Calculated properties

DD-PBE0 + transition-state theory with r²SCAN prefactors gives low-density a-InGaZnO4 containing one V_O, ρ = 5.24 g cm⁻³ (averaged over sites) (remark: a learned potential made the glass; not checked against measurements) a base-10 logarithm of the transition-state-theory rate (per second) for the lowest-barrier vacancy hop, q = +2, 100 °C of 2.6 and a base-10 logarithm of the transition-state-theory rate (per second) for the lowest-barrier vacancy hop, q = +2, 250 °C of 5.6.

HSE06 + transition-state theory with r²SCAN prefactors predicts that Cl_O in amorphous In-Ga-Zn-O (In:Ga:Zn = 1:3:6) (averaged over sites) (remark: a learned potential made the glass; not checked against measurements; a lower hop is often missed; one hop doesn't show how mobile it is) has a log10 Γ for the lowest-barrier hop of Cl to another site, Γ in s⁻¹, q = +1, 100 °C of -3.6, a log10 Γ for the lowest-barrier hop of Cl to another site, Γ in s⁻¹, q = +1, 250 °C of 1.3 and a log10 Γ for the lowest-barrier hop of Cl to another site, Γ in s⁻¹, q = +1, 400 °C of 3.9.

r²SCAN + transition-state theory gives H at an interstitial site in amorphous In-Sb oxide (In:Sb = 5:1 at. ratio) (averaged over sites) (remark: a learned potential made the glass; not checked against measurements; in r2SCAN it would probably ionise first at some sites) a common logarithm of the jump frequency in s⁻¹ for the lowest-barrier H migration step among metal cations, charge state -1, at 100 °C of 5.8, a common logarithm of the jump frequency in s⁻¹ for the lowest-barrier H migration step among metal cations, charge state -1, at 250 °C of 7.9 and a common logarithm of the jump frequency in s⁻¹ for the lowest-barrier H migration step among metal cations, charge state -1, at 400 °C of 9.0.

HISS + transition-state theory with r²SCAN prefactors predicts that interstitial H in amorphous In-Ga-Zn-O with an In:Ga:Zn atomic ratio of 3:2:1 (averaged over sites) (remark: a learned potential made the glass; not checked against measurements; only 14 of 32 sites gave a value; in r2SCAN it would probably ionise first at some sites; a larger cell would probably lower r2SCAN's barrier at some sites) has a log10 of the hop rate (s⁻¹) for the lowest-barrier jump of metal-bound H to form a hydroxyl, charge state -1, 100 °C of -1.2.

HISS + transition-state theory with r²SCAN prefactors gives O at an interstitial site in amorphous In-Ga oxide (In:Ga = 1:5 at. ratio) (averaged over sites) (remark: a learned potential made the glass; not checked against measurements; a lower hop is often missed) a log10(rate/s⁻¹) of the lowest-barrier onward hop of the spare oxide ion, q = -2, T = 100 °C of -0.1, a log10(rate/s⁻¹) of the lowest-barrier onward hop of the spare oxide ion, q = -2, T = 250 °C of 3.8 and a log10(rate/s⁻¹) of the lowest-barrier onward hop of the spare oxide ion, q = -2, T = 400 °C of 5.9.

r²SCAN + transition-state theory gives an O vacancy holding one H in amorphous In-Ga-Zn oxide (In:Ga:Zn = 4:1:1) (mean over sites) (remark: a learned potential made the glass; not checked against measurements; in r2SCAN it would probably ionise first at some sites) a log10 of the hop rate (s⁻¹) for the lowest-barrier jump of metal-bound H to form a hydroxyl, charge state +1, 100 °C of -1.1.

DD-PBE0 + transition-state theory with r²SCAN prefactors gives interstitial H in amorphous In-W oxide (In:W = 14:1) (mean over sites) (remark: a learned potential made the glass; not checked against measurements; in r2SCAN it would probably ionise first at most sites) a common logarithm of the jump frequency in s⁻¹ for the lowest-barrier H migration step among metal cations, charge state -1, at 100 °C of 0.8, a common logarithm of the jump frequency in s⁻¹ for the lowest-barrier H migration step among metal cations, charge state -1, at 250 °C of 4.3 and a common logarithm of the jump frequency in s⁻¹ for the lowest-barrier H migration step among metal cations, charge state -1, at 400 °C of 6.3.

r²SCAN + transition-state theory gives one Cl atom replacing one O atom in amorphous Ga-Zn oxide (Ga:Zn atomic ratio 5:1) (averaged over sites) (remark: a learned potential made the glass; not checked against measurements; a lower hop is often missed; one hop doesn't show how mobile it is) a log10 Γ for the lowest-barrier hop of Cl to another site, Γ in s⁻¹, q = +1, 100 °C of -9.2, a log10 Γ for the lowest-barrier hop of Cl to another site, Γ in s⁻¹, q = +1, 250 °C of -2.8 and a log10 Γ for the lowest-barrier hop of Cl to another site, Γ in s⁻¹, q = +1, 400 °C of 0.7.